Simulation summary

first intermediate in the aqueous cleavage of the Si-O bond of Si(OSiH3)3-OH (a cluster model of SiO2) by water (helped by F⁻), 3 further explicit waters, etchant at 1 mol/L, associative path; at this point: adduct by ωB97M-V/SMD//B3LYP-D4 -> Si-O Wiberg bond order (bond to the leaving group) 0.70, intrinsic atomic orbital charge on the central Si 1.86 e, intrinsic atomic orbital charge on the leaving O -0.91 e
one O2 molecule on free-standing graphene with a divacancy whose 4 rim atoms are replaced by O, at the transition state for passing through by rev-vdW-DF2 on r2SCAN+rVV10 geometries -> net spin moment 2 μB
decomposition of adsorbed cyclo[CH2CH2CHCHCH] to adsorbed cyclopentadiene and adsorbed H on Rh(100) by r2SCAN+rVV10//rev-vdW-DF2 (remark: the same calculation in rev-vdW-DF2 missed its lab check) -> activation barrier from the adsorbed reactant 0.15 eV
vacuum-separated ZrO2 (001) slab containing 6 cation layers and constructed from the monoclinic structure (space group P21/c), p(2×1), clean surfaces, 1 substitutional Zn at Zr sites with 1 O vacancy per 54 Å² cell, dopants in the surface cation layer by r2SCAN+rVV10 (remark: not checked against measurements; the k-mesh can miss a band edge) -> ionisation energy (face near the dopants) 7.20 eV, ionisation energy (far face) 7.78 eV, electron affinity (face near the dopants) 3.24 eV, electron affinity (far face) 3.82 eV, calculated band gap (counting any surface states) 3.96 eV